Simulation summary

Formula & Symmetry & Case & Method & Remark & Result \\
\hline
α-aluminum(III) oxide & R$\bar{3}$c, No. 167 & C on the Al site, charge +2, spin 1/2, about C1 symmetry, nucleus: O with 4 Al at 1.88 to 2.04 Å, 2.44 Å from the atom with the most spin & DD-PBE0 on HSE06 geometries & - & ¹⁷O isotropic hyperfine coupling constant -24.6 MHz; ¹⁷O dipolar hyperfine coupling T (A∥ = a$_{iso}$ + 2T) -23.4 MHz; electric quadrupole interaction constant eQV_zz/h of O-17 -0.92 MHz; Voronoi spin population of the atom 0.132 electrons \\
otherwise H-covered 4H-SiC(000-1) with bilayer steps & - & reaction SiCl2(g) → SiCl2* (addition to dangling bonds; the Si atom bridges the two sites) at an atom of a step's edge and the lower terrace's nearest (bare Si and bare C), 2.62 nm² cell & RPBE//r²SCAN+rVV10 & r2SCAN+rVV10 missed its lab check on barriers; a barrierless path may exist & ΔE‡ (from the adsorbed state) 0.06 eV; ΔE‡ measured from the infinitely separated reactants -0.68 eV; activation energy of the reverse reaction 2.19 eV \\
rearranged BH$_{3}$(CO)⁺ → BH$_{2}$(CO)⁺ + H (gas phase) & - & - & ωB97M-V//ωB97X-D3(BJ) & not checked against measurements & fragmentation energy at 0 K 1.34 eV \\
amorphous In2O3 & - & O atom (bonded to 4 In; 2.60 Å from the defect) at an O vacancy holding two H (charge 0; as two H on metals; the missing O was bonded to 4 In; nearest metals In at 1.8 Å, In at 2.4 Å, In at 2.5 Å, In at 3.1 Å and In at 3.7 Å) & r²SCAN & such values missed their lab check; a learned potential made the glass & ¹⁷O C_Q -2.00 MHz; asymmetry parameter of the nuclear quadrupole interaction 0.84 \\